According to DFT (PBEsol), the Co-Ni-Pt compound Co5Ni3Pt2 [Amm2, #38] has a mean atomic volume of 11.5 A^3/atom.

At the hybrid DFT (HSE06) level, double perovskite cesium sodium scandium chloride (remark: doubtful) shows a directionally averaged hole effective mass (harmonic mean) of 1.804 m₀.